## ordered In0.5Ga0.5N [P-4m2, tetragonal], under biaxial strain of +0.5% in the (001) plane
GFN1-xTB (tight binding) results
volume per atom: 14.9 A^3/atom